First-principles data

formula; case; method; remark; result
gas-phase reaction BMe(NMe2)2 → BMe(NMe2) + NMe2; -; PBE0-D3(BJ); not checked against measurements; "bond dissociation energy at 298 K (as an enthalpy) 434.9 kJ/mol; entropy change of the reaction at 298 K and 1 bar 200 J/(mol K)"
excess Al atom in non-crystalline Ru₅₀Ti₅₀; seeded in the largest open-volume sites and relaxed, site-averaged; PBEsol on r²SCAN geometries; "not checked against measurements; a learned potential made the glass; other atoms move most in some hops; some hops don't start from their lowest state; the glass settled further at some sites"; E_sol at the TS of the minimum-barrier hop (vs. bulk Al) 0.29 eV
uncovered (111) face of copper; C atom (bonded to H, O and C) of intact adsorbed MeCHO, coverage = 1.14/nm2; r²SCAN ΔSCF on r²SCAN+rVV10 geometries; -; carbon 1s electron binding energy below the Fermi level after calibration against a single experimental peak 285.87 eV
nickel-doped HfO₂, antipolar orthorhombic phase (Pbca), 3.12% of cation sites doped, 1.56% of oxygen sites vacant as compensation; fully relaxed Hf₃₁NiO₆₃ supercell, one special quasi-random structure; HSE06 on r²SCAN+rVV10 geometries; not checked against measurements; computed bandgap energy (counting any defect levels) 4.70 eV